Simulation summary

* KAlF4, (100) film, about 7 Å thick (on the ordered crystal's own axes): HSEsol ionization energy 10.7 eV
* anatase-type tin(IV) oxide (100) surface, t_film = 4.0 Å: r2SCAN ionization energy 7.7 eV; vs experimental value: SnO2 (P42/mnm): ionisation energy 8.6 eV
* zinc monoselenide, (101̄0) slab, approximately 10 Å thick: PBE0@PBE ionization energy 6.8 eV
* CuPt-ordered In₀.₅Ga₀.₅As (112̄0) surface, t_film = 8.4 Å: PBE ionization energy 5.0 eV